Computed values

According to r2SCAN+U, monoclinic Ac2NiScO6 in C2/m has a total magnetic moment per atom of 0.00 Bohr magnetons per atom.